First-principles data

With DFT-r2SCAN, we obtain for Pd5TeSe8 (space group Cm) a distance between the nearest palladium and selenium atoms of 2.48 Å and a distance between the nearest tellurium and selenium atoms of 2.69 Å. Calculations on VFeRh2 (space group I4/mmm, no. 139) with DFT-r2SCAN yield a bandwidth of hyperbolic dispersion of 0.00 eV and a mean imaginary dielectric constant ε₂ due to interband transitions at wavelengths of 800 to 2500 nm of 47. With DFT-HSE06, we obtain for brownmillerite-type La2Co2O5 a computed band-gap energy of 3.28 eV. Calculations on Sc2Ni3Ge (space group P63/mmc, no. 194) with DFT-r2SCAN yield a cell volume per atom of 14.0 A^3/atom. With DFT-r2SCAN, we obtain for Fe4Co (space group R-3m, no. 166) a Co-site Vzz of 0.36 ×10²¹ V/m², an EFG asymmetry parameter η at the Co site of 0.00, a size of the Co NMR quadrupolar coupling CQ of 3.61 MHz and a highest pure quadrupole resonance frequency of cobalt of 0.773 MHz. With DFT-r2SCAN, we obtain for Al2O3 (space group C2/m) a second-order elastic constant C46 of -47.2 GPa. With DFT-r2SCAN, we obtain for Ti2Mo3Si3 (space group Ibam) an absorptive part of the interband relative permittivity at 3 eV of 19 and an absorptive part of the interband relative permittivity at 5 eV of 10. With r²SCAN+SOC, we obtain for NbCo4Zn (space group F-43m, no. 216) a net spin magnetization of 0.85 T. With DFT-r2SCAN, we obtain for Ho5Re2O12 (space group C2/m, no. 12) a Re-site Vzz of 22.4 ×10²¹ V/m², an EFG asymmetry parameter η at the Re site of 0.56, a size of the Re NMR quadrupolar coupling CQ of 1050 MHz and a highest pure quadrupole resonance frequency of rhenium of 299 MHz. Calculations on Ca2CoIrN2 (space group Pmmm, no. 47) with DFT-r2SCAN yield a computed band-gap energy (incl. SOC) of 0.00 eV. With DFT-r2SCAN, we obtain for Dy2AlGe2 (space group P4/mbm, no. 127) an Al-site Vzz of -1.28 ×10²¹ V/m², an EFG asymmetry parameter η at the Al site of 0.00, a size of the Al NMR quadrupolar coupling CQ of 4.53 MHz, a highest pure quadrupole resonance frequency of aluminum of 1.36 MHz, a Ge-site Vzz of -10.7 ×10²¹ V/m² and an EFG asymmetry parameter η at the Ge site of 0.42. Calculations on RhAl7 (space group Fm-3m, no. 225) with DFT-r2SCAN yield a density of states at the Fermi level of 0.38 per eV per atom.